DFT results

Formula; Case; Theory; Remark; Effective coordination of O atoms; Average length of bonds to O [Å]
Ge-doped monoclinic Hf0.5Zr0.5O2 (P21/c) with 3.12% of cation sites doped and uncompensated O vacancies on 3.12% of O sites; relaxed lattice parameters and positions (zero stress), one Zr16Hf15GeO62 SQS, no configurational averaging; r2SCAN+rVV10; -; 3.4; 2.129
(Sc, Ta)-codoped t-ZrO2 (P42/nmc) with dopants on 3.12% and 3.12% of cation sites, respectively; relaxed lattice parameters and positions (zero stress), one Zr30ScTaO64 SQS, no configurational averaging; r2SCAN+rVV10; -; 3.3; 2.147
tetragonal polymorph of Hf0.5Zr0.5O2 (P42/nmc) with germanium replacing 25% of the host cations; relaxed lattice parameters and positions (zero stress), one Hf12Zr12Ge8O64 SQS, no configurational averaging; r2SCAN+rVV10; the tetragonal cell is distorted, and is tetragonal only on average; 2.6; 2.016
rock salt AlN with Zn on 2.08% of the cation sites and O on 2.08% of the anion sites; stress-free, one quasi-random Al47ZnN47O cell; r2SCAN+rVV10; -; 5.7; 2.061